Simulation summary

Cd2Ga8P8SeS (Pm) by HSE12s (remark: doubtful: it includes the strain energy of another functional's geometry) -> alloy formation enthalpy from the R3m parent compounds CdGa4P4S and CdGa4P4Se 0.286 meV/atom